We ran transition-state theory on PBE0-D3(BJ) on the gas-phase reaction SiH3(iPr) → SiH2 + C3H8 (remark: not checked against measurements) and found that its log10 of the high-pressure-limit rate constant in s⁻¹ at 200 °C is -16.5, its log10 of the high-pressure-limit rate constant in s⁻¹ at 300 °C is -11.2 and its log10 of the high-pressure-limit rate constant in s⁻¹ at 400 °C is -7.5.
We ran scalar-relativistic PBE0 on a pair of neutral S and Te atoms in vacuum (lowest state found, referenced to the free atoms) (remark: not checked against measurements) and found that its interaction energy at a separation of 2.2 Å is -3.684 eV.
We ran RPBE on rescaled r2SCAN geometries on an extra O atom in amorphous Ta50Si20N30 (in one cell, at the most stable site, with nearby atoms Ta 2.04, Ta 2.12, Ta 2.13, Ta 2.16 Å away, without zero-point energy) (remark: not checked against measurements; a learned potential made the glass) and found that its incorporation energy per atom at the most stable site (triplet O$_{2}$ gas reference) is -2.88 eV.
We ran harmonic transition-state theory on rev-vdW-DF2 on the reaction HCl* + O* → OH* + Cl* on Si-terminated tetragonal WSi2(112) (remark: this method missed its lab check on barriers; the surface itself rearranges) and found that its log₁₀(k_−1/s⁻¹), reverse step, per site with θ = 1 for each reacting adsorbate, T = 300 °C is -1.3.
We ran r2SCAN+rVV10 on the polar o-phase of HfO$_{2}$ (space group Pca2_1) doped with Ta at 12.5% of cation sites and charge-balanced by vacancies on 3.12% of cation sites (zero stress, one Hf$_{27}$Ta$_{4}$O$_{64}$ SQS supercell, coherent switching, oxygen moving across the cation planes, Pbcm pathway) and found that its V‡ per cation site is 32.06 Å³ and its theoretical band-gap energy (at the transition state) is 4.18 eV.
We ran LAK ΔSCF on r2SCAN geometries on an O atom (neighbours Ga at 1.91 Å (which has 5 O), Zn at 2.08 Å (4 O), Zn at 2.09 Å (4 O), In at 2.21 Å (6 O); 2.25 Å from the defect) at an O vacancy (charge +2; the missing O was bonded to 1 In, 1 Ga and 2 Zn; nearest metals Zn at 1.7 Å, In at 2.3 Å, Ga at 2.5 Å, Zn at 3.1 Å and Zn at 3.3 Å) in amorphous In-Ga-Zn oxide (In:Ga:Zn = 1:1:2) (remark: not checked against measurements; a learned potential made the glass; includes a lasting rearrangement of the glass; without the cell's charged background, about 0.2 eV higher per unit of positive charge) and found that its XPS chemical shift ΔE$_{b}$ of the O 1s level relative to its mean in the defect-free film is 0.24 eV.
When a 3-atom Ta cluster on the bare TiN(100) surface (lowest-energy structure found, unreacted with the surface) is calculated with RPBE (remark: the same calculation in r2SCAN+rVV10 missed its lab check), the binding energy per atom relative to isolated adatoms (positive = bound) is 1.58 eV, the reaction energy for cluster(N) → cluster(N−1) + isolated adatom, all adsorbed is 2.21 eV, the excess energy per atom relative to the bulk metal is 2.47 eV and the binding energy per atom relative to free atoms (positive = bound) is 5.01 eV.
When gaseous BH3(OH2) (name: aquatrihydridoboron) is calculated with r2SCAN-D4//ωB97X-D3(BJ) (remark: not checked against measurements), the IE_v is 10.80 eV and the ionization energy (adiabatic) is 9.25 eV.
When carbon substituting for oxygen near the interface of amorphous SiO$_{2}$ on amorphous InGaZnO$_{4}$, model 2 (at a depth of 6.6 Å in amorphous InGaZnO$_{4}$ from interface 1) is calculated with HSE06 (remark: one site in one model; one charge is only metastable; the glass itself may hold the carrier; includes a wider rearrangement of the stack; this method missed its lab check), the (+2/+1) charge transition level above the a-InGaZnO$_{4}$ VBM is 2.82 eV and the (0/-1) charge transition level above the a-InGaZnO$_{4}$ VBM is 2.84 eV.
We ran PBEsol on HSE06 geometries on the model's 12 Hf atoms bonded to six O in the amorphous HfO2 in a stack of amorphous HfO$_{2}$/amorphous In$_{2}$O$_{3}$ heterostructure (remark: atoms' shifts narrowly missed their lab check; one small model of the interface; the frozen core made Hf's shifts 21% too large in test molecules) and found that its average initial-state Hf 4f core-level shift relative to the mean binding energy inside the amorphous HfO$_{2}$ is -0.16 eV, its initial-state Hf 4f XPS shift (minimum, referenced to the average peak position inside the amorphous HfO$_{2}$ film) is -0.62 eV and its maximum Hf 4f binding-energy shift in the initial-state approximation, referenced to the mean in the amorphous HfO$_{2}$ interior is 0.14 eV.
We ran rev-vdW-DF2//r2SCAN+rVV10 on the reaction S(surface) + HF(g) + 1/2 H2(g) → F(surface) + H2S(g) on single-layer MoS$_{2}$ after substitution of 5.7 S/nm² by F (surface unit cell of 1.40 nm²) (remark: not checked against measurements; a rebuilt layer, which a real surface needn't reach) and found that its average ΔE of reaction over the coverage range from zero to the present coverage is 1.77 eV and its ΔE$_{r}$ averaged over the coverage interval starting at 2.9 nm⁻² and ending at this coverage is 1.41 eV.
We ran harmonic transition-state theory on optB88-vdW//rev-vdW-DF2 on Ni(CO)$_{4}$* → Ni(CO)$_{3}$* + CO* on Al/Ni-terminated NiAl(110) with 22.4 Ni/nm² preadsorbed (0.94 nm² surface supercell) (remark: the same calculation in rev-vdW-DF2 missed its lab check on clean surfaces' barriers; the surface itself rearranges; an adsorbed state may be short-lived; it may split as it lands; may be too fast, as any rise to the separated fragments isn't counted) and found that its log10 of the rate constant of the forward reaction in s⁻¹ at 200 °C is 7.9, its log10 of the rate constant of the forward reaction in s⁻¹ at 300 °C is 8.7 and its log10 of the rate constant of the forward reaction in s⁻¹ at 400 °C is 9.3.
We ran r2SCAN+rVV10//rev-vdW-DF2 on the reaction MoH2Cp2* → MoH2(Cp)* + (Cp)* on Mo(110) precovered with 4.6 H per nm² (1.75 nm² cell) (remark: the same calculation in rev-vdW-DF2 missed its lab check on clean surfaces' barriers; the clean surface was searched harder than the layer; the clean surface's value is doubtful) and found that its transition-state destabilisation relative to the clean surface, both energies referenced to the gas (positive = less stable) is 0.12 eV.
We ran r2SCAN+rVV10 on Pt_4 cluster supported on a WS$_{2}$ monolayer (most stable flat-lying geometry) and found that its r$_{min}$(Pt-Pt) within the cluster is 2.58 Å, its d$_{min}$ to surface S is 2.18 Å, its Σq_Bader over the cluster atoms is -0.05 e, its sum of the Hirshfeld spin moments of the cluster atoms is 1.5 Bohr magnetons and its energy to detach the cluster from the support with its shape held frozen (positive if bound) is 3.67 eV.
When V_OH defect (one H inside an O vacancy) in amorphous Ga$_{2}$O$_{3}$ (charge +1, H coordinated to Ga at 1.54 Å, nearest-neighbour O of H at 2.81 Å) is calculated with r²SCAN (remark: a learned potential made the glass; this method's wavenumbers just missed their lab check), the maximum harmonic vibrational wavenumber of H is 1995 cm^-1 and the Bader charge of the hydrogen atom is -0.37 e.
We ran r2SCAN on HSE06 geometries on Zn$_{\mathrm{Si}}$ in sinoite (Si$_{2}$N$_{2}$O) (charge +1, spin 3/2, about C1 symmetry, nucleus: O with 2 Si at 1.61 to 1.64 Å, 3.57 Å from the atom with the most spin) (remark: not fully relaxed; in a test radical the isotropic part was over 25% off the all-electron value) and found that its ¹⁷O Fermi contact term is -4.80 MHz and its ¹⁷O dipolar hyperfine coupling T (A∥ = a$_{iso}$ + 2T) is -1.66 MHz.
We ran harmonic transition-state theory on RPBE//rev-vdW-DF2 on the reaction Rh(C2H4)2(Cp)* + H* → Rh(C2H4)2* + CpH* on Al/Rh-terminated RhAl(110) (remark: the path may rise further; only an estimate, as no saddle converged) and found that its log10 of the forward rate constant in s⁻¹ at 200 °C, per site at unit coverages is -3.1, its log10 of the forward rate constant in s⁻¹ at 300 °C, per site at unit coverages is -0.3, its log10 of the forward rate constant in s⁻¹ at 400 °C, per site at unit coverages is 1.6 and its log₁₀(k_−1/s⁻¹), reverse step, per site with θ = 1 for each reacting adsorbate, T = 300 °C is -6.2.
We ran DD-PBE0 on HSE06 geometries on C$_{\mathrm{i}}$ in 4H-SiC (space group P6$_{3}$mc) (4H polytype, charge 0, spin 1, about Cs symmetry, nucleus: C with 1 C at 1.36 Å and 2 Si at 1.78 Å, part of the defect and with the most spin) and found that its isotropic ¹³C hyperfine coupling constant is 15.3 MHz, its b(¹³C) (where A∥ = a + 2b) is 25.5 MHz and its Voronoi atomic spin population ρ is 0.649 electrons.
When gaseous IrOF4⁻ (triplet, anion of: tetrafluorooxoiridium) is calculated with ωB97M-V//ωB97X-D3(BJ) (remark: the singlet is spin-contaminated, so the true gap is probably about twice this), the relative electronic energy of the singlet (triplet = 0) is 0.31 eV.
When Gd/Nb co-substituted Pca2₁ HfO$_{2}$ (Gd on 6.25% of cation sites, Nb on 6.25% of cation sites) (cell and ions relaxed to zero stress, single Hf$_{28}$Gd$_{2}$Nb$_{2}$O$_{64}$ SQS cell, single-domain state, 1 along the long axis, 3 along P measured from the fluorite phase) is calculated with LDA (remark: not checked against measurements), the piezoelectric coefficient e$_{33}$ is -1.56 C m⁻², the piezoelectric coefficient e$_{31}$ is -1.37 C m⁻², the piezoelectric coefficient e$_{32}$ is -1.42 C m⁻², the piezoelectric coefficient e$_{15}$ is -0.17 C m⁻² and the piezoelectric coefficient e$_{24}$ is 0.77 C m⁻².
When the reaction In(CH3)3(g) → In(CH3)2* + CH3* (dissociative adsorption) at the two atoms of one dimer (bare As and bare As) on clean GaAs(001)(2×4)-β2 (top dimer, 2.55 nm² surface cell) is calculated with rev-vdW-DF2//r2SCAN+rVV10 (remark: not checked against measurements), the E$_{ads}$ before reaction (negative = bound) is -0.58 eV and the overall reaction energy, from the separated reactants to the product is -1.24 eV.
We ran HSE06 on Nb$_{\mathrm{Ge}}$ in rhombohedral GeTe and found that its nearest-neighbour Nb–Te distance, charge state +1 is 2.86 Å, its Nb dopant offset from the lattice site at q = +1 is 0.32 Å, its nearest-neighbour Nb–Te distance, charge state 0 is 2.87 Å and its Nb dopant offset from the lattice site at q = 0 is 0.23 Å.
When Co$_{\mathrm{Cd}}$ in zinc-blende CdS (space group F$\bar{4}$3m) is calculated with r²SCAN, the nearest-neighbour Co–S distance, charge state +1 is 2.28 Å, the Co dopant offset from the lattice site at q = +1 is 0.02 Å, the nearest-neighbour Co–S distance, charge state 0 is 2.34 Å and the Co dopant offset from the lattice site at q = 0 is 0.03 Å.
When a C atom (in C3H5O; bonded to O and C, and to Co of the surface) of reacted EtCOOH (split into C3H5O (on Co and Si) and OH (on Si)) on Si-terminated bare CoSi$_{2}$(111) surface (outermost trilayer Si-Co-Si) (θ = 0.91 nm⁻²) is calculated with r2SCAN+rVV10 (remark: other products may be lower), the C–O bond length is 1.32 Å, the interatomic distance between bonded C atoms is 1.50 Å, the length of the C-Co bond to the substrate is 1.87 Å and the z coordinate relative to the highest non-hydrogen atom of the slab without adsorbate is 1.4 Å.
When interstitial N at the metastable form of the Σ5 (310)[001] symmetric tilt grain boundary in θ-CuAl2 (one solute atom per 0.91 nm²) is calculated with r²SCAN (remark: not checked against measurements; a lower structure may exist), the Δ(2γ_int) per solute atom in the Rice-Wang model, solute at its most stable site on either fracture surface (negative = embrittling) is 0.01 eV, the solute-induced change in work of separation, with the solute at its most stable site on either fracture surface is 0.00 J/m2 and the surface binding energy of the solute with respect to an interstitial site in bulk CuAl$_{2}$, most stable site on either fracture surface, negative for binding is -0.51 eV.
When Fe on Hf's site in monoclinic HfO2 (space group P21/c) (net spin 4 μB at charge 0 and 5 μB at charge -1) is calculated with HSE06 (remark: the spin is unsure; the host also self-traps holes; such energies were too low in their lab check), the vertical optical ionization energy, hole to the valence band, initial charge state 0 is 1.93 eV.
When the aqueous cleavage of the B-N bond of B(OH)2-NHB(NH2)2 (a cluster model of boron nitride) by acid hydrolysis with H3O⁺ (3 additional explicit water molecules, 1 M etchant, associative mechanism) is calculated with LC-ωPBE-D3(BJ)/SMD//B3LYP-D4 (remark: this method missed its lab check), the ΔG‡ at 25 °C (maximum rise in G from the reactants or any prior minimum) is 46.0 kJ mol⁻¹ and the log10 of the per-bond transition state theory rate in s⁻¹ at 25 °C in 1 M etchant is 4.7.
We ran PBEsol on polar orthorhombic HfO$_{2}$ (space group Pca2_1) with 12.5% of the cations replaced by Y and 6.25% of the anions replaced by F (zero external stress, one special quasi-random Hf$_{28}$Y$_{4}$O$_{60}$F$_{4}$ cell, domain-wall-free switching with interchange of the spacer and polar layers) (remark: the same calculation in r2SCAN+rVV10 missed its lab check; another path to the same state is lower; real films switch at far lower fields) and found that its ideal coercive field from the steepest point of the switching energy profile, forward is 19.1 MV/cm and its ideal coercive field from the steepest point of the switching energy profile, backward is 8.7 MV/cm.
When an O atom (bonded to 1 In, 1 Ga and 1 Zn; 1.98 Å from the defect) at interstitial H (charge +1; as a hydroxyl; nearest metals Zn at 2.3 Å, In at 2.5 Å, Zn at 2.8 Å, In at 2.9 Å and Zn at 3.1 Å) in a-InGaZnO$_{4}$ (cooling rate 270 K/ps) is calculated with r²SCAN (remark: not checked against measurements; a learned potential made the glass; without the cell's charged background, about 0.2 eV higher per unit of positive charge; with the core hole its sign may differ), the initial-state O 1s core-level shift (CLS) from the mean O binding energy in the defect-free film is 0.45 eV and the initial-state ΔBE(O 1s) vs. the same atom without the defect is 0.29 eV.
We ran HISS on interstitial oxygen near the interface between amorphous Al$_{2}$O$_{3}$ and the underlying amorphous InGaZnO$_{4}$ (host a-InGaZnO$_{4}$, depth from interface 1: 1.5 Å, bonded neighbors: 1 O at q = +2, 1 Al and 1 Ga at q = -2) (remark: one site in one model; a metastable level in HSE06; includes a wider rearrangement of the stack; not converged with the cell's size; the same calculation in HSE06 missed its lab check) and found that its (+1/0) charge transition level above the a-InGaZnO$_{4}$ VBM is 2.43 eV.
When the reaction La* + 3 F* + HNMe2(g) → La vacancy + LaF2(NMe2)(g) + HF(g) at a top La atom (originally bonded to 9 F) on LaF$_{3}$(0001) (surface unit cell of 1.33 nm²) is calculated with ωB97M-V//r2SCAN+rVV10 (remark: r2SCAN+rVV10 missed its lab check on which materials etch), the ΔE$_{rxn}$ per atom removed (overall reaction) is 8.03 eV.
We ran ωB97X-D3(BJ) on gaseous In(SiH3)⁺ (doublet, cation of: (silyl)indium) and found that its q$_{Hirshfeld}$(In) is 0.72 e, its Hirshfeld group charge q(silyl) is 0.28 e, its Hirshfeld spin population ρ$_{spin}$(In) is 0.51 and its Hirshfeld spin population of the silyl group is 0.49.